Calculated properties

Q: What does harmonic transition-state theory on optB88-vdW//rev-vdW-DF2 give for the elementary step MoOI3* + * → MoOI2* + I* on Mo(321) (remark: the same calculation in rev-vdW-DF2 missed its lab check on barriers; a pose with a barely broken bond is lower; the barrier may be too low, as DFT didn't follow the whole path)?
A: The log10(kf/s⁻¹) at 200 °C is 11.9, the log10(kf/s⁻¹) at 300 °C is 12.0 and the log10(kf/s⁻¹) at 400 °C is 12.0.

Task: estimate the harmonic transition-state theory on r²SCAN+rVV10//rev-vdW-DF2 result for the N2H4* → 2 NH2* step on Ru(0001) bearing an adlayer of 5.9 NH/nm² (simulation cell of 1.02 nm² in the surface plane) (remark: the same calculation in rev-vdW-DF2 missed its lab check on clean surfaces' barriers).
Answer: log10(kf/s⁻¹) at 200 °C 9.6, log10(kf/s⁻¹) at 300 °C 10.2 and log10(kf/s⁻¹) at 400 °C 10.7

Task: estimate the harmonic transition-state theory on RPBE//rev-vdW-DF2 result for the decomposition of CH2N* into CH2* and N* over Si/Ti-terminated TiSi2(131) in the C54 phase (lattice constants ordered a < b < c).
Answer: log10(kf/s⁻¹) at 200 °C -1.6, log10(kf/s⁻¹) at 300 °C 1.0, log10(kf/s⁻¹) at 400 °C 2.8 and log10 of the backward rate constant in site⁻¹ s⁻¹ at 300 °C and unit coverages -4.1

Q: What does harmonic transition-state theory on rev-vdW-DF2 give for the reaction Rh(C2H4)2(Cp)* → Rh(cyclo[CCHCHCHCH])(C2H4)2* + H* on Rh(111) (remark: this method missed its lab check on barriers)?
A: The log10(kf/s⁻¹) at 200 °C is 7.9, the log10(kf/s⁻¹) at 300 °C is 8.8, the log10(kf/s⁻¹) at 400 °C is 9.4, the log10 of the backward rate constant in site⁻¹ s⁻¹ at 300 °C and unit coverages is -7.1 and the log10 of the reactive sticking coefficient at 300 °C is 0.0.

Q: What does harmonic transition-state theory on optB88-vdW//rev-vdW-DF2 give for the formation of AlH2* and N(CH3)2* from AlH2(N(CH3)2)* on the Al3Ta(110) surface terminated by Al atoms (remark: the same calculation in rev-vdW-DF2 missed its lab check on barriers)?
A: The log10(kf/s⁻¹) at 200 °C is 3.0, the log10(kf/s⁻¹) at 300 °C is 4.8, the log10(kf/s⁻¹) at 400 °C is 6.1, the log10 of the backward rate constant in site⁻¹ s⁻¹ at 300 °C and unit coverages is 9.2 and the log10 of the reactive sticking coefficient at 300 °C is 0.0.

Task: estimate the harmonic transition-state theory on r²SCAN+rVV10//rev-vdW-DF2 result for CH3C(CH3)N* dissociation to CH3C(CH2)N* + H* over the hexagonal MoSi2(10-11) surface with Si termination (remark: the same calculation in rev-vdW-DF2 missed its lab check on barriers).
Answer: log10(kf/s⁻¹) at 200 °C -0.5, log10(kf/s⁻¹) at 300 °C 1.7, log10(kf/s⁻¹) at 400 °C 3.3 and log10 of the backward rate constant in site⁻¹ s⁻¹ at 300 °C and unit coverages 2.6

Q: What does harmonic transition-state theory on r²SCAN+rVV10//rev-vdW-DF2 give for Al(N(CH3)2)* decomposition to Al* and N(CH3)2* on aluminum-terminated RuAl(100) (remark: the same calculation in rev-vdW-DF2 missed its lab check on barriers)?
A: The log10(kf/s⁻¹) at 200 °C is 1.7, the log10(kf/s⁻¹) at 300 °C is 3.8, the log10(kf/s⁻¹) at 400 °C is 5.2 and the log10 of the backward rate constant in site⁻¹ s⁻¹ at 300 °C and unit coverages is 8.8.

Q: What does harmonic transition-state theory on rev-vdW-DF2 give for the reaction Ni(Cp)* + H* → Ni* + CpH* on Ni-terminated δ-Ni2Si(100) (axes b < a < c) (remark: this method missed its lab check on barriers; the saddle is only one stage's, and another may be higher; DFT didn't follow the whole path)?
A: The common logarithm of the rate constant of the forward reaction in s⁻¹ per site, at 200 °C and unit coverages is 6.0, the common logarithm of the rate constant of the forward reaction in s⁻¹ per site, at 300 °C and unit coverages is 7.1, the common logarithm of the rate constant of the forward reaction in s⁻¹ per site, at 400 °C and unit coverages is 8.0 and the log10 of the backward rate constant in site⁻¹ s⁻¹ at 300 °C and unit coverages is 8.7.